Simulation summary

When CrFe2Cu [#139] is calculated with PBEsol+SOC (remark: doubtful), the density of states within about 0.2 eV of the Fermi level is 0.750 states/eV per atom, the largest spin moment on one atom is 1.869 μB and the largest orbital moment on one atom, in size is 0.049 μB.
We ran PBEsol on Cu [#139] and found that its lattice constant a is 2.890 Å, its lattice constant c is 2.741 Å, its density is 9.218 g/cm³ and its mean distance to the nearest neighbour is 2.461 Å. Measurements on Cu (fcc, Fm-3m) find a density of 8.9 g/cm³.
We ran r2SCAN on Zr3Rh2Cu [#123] and found that its density is 8.576 g/cm³, its mean distance to the nearest neighbour is 2.832 Å, its lattice constant a is 3.304 Å, its lattice constant c is 9.632 Å and its mean distance from the Rh site to its 14 nearest neighbours is 3.023 Å.
When HT-TiPtGe is calculated with MACE-MPA-0 (machine-learned potential), the volume is 15.8 Å³/atom.
We ran r2SCAN on Ca3Ga4Si2 [C2/m] (-1% uniaxial strain along [100]) and found that its density of states within about 0.2 eV of the Fermi level is 0.267 states/eV per atom, its energy relative to the unstrained cell is 0.670 meV/atom and its uniaxial stress, positive in tension is -0.890 GPa.
We ran PBEsol on CrRh2Te4 [C2/m] (-3% biaxial strain in the (100) plane) and found that its lattice constant a is 12.95 Å, its lattice constant b is 3.895 Å, its lattice constant c is 6.762 Å, its density is 8.655 g/cm³, its mean distance to the nearest neighbour is 2.624 Å and its shortest distance from Rh to its first shell of neighbours is 2.602 Å.
We ran PET-MAD-S 1.6 (machine-learned potential) on InSbS2 [#12] and found that its bulk modulus is 35 GPa.
We ran optB86b-vdW on CrNi3 [#47] ((001) in-plane biaxial strain of +1.5%) and found that its calculated band gap is 0.00 eV.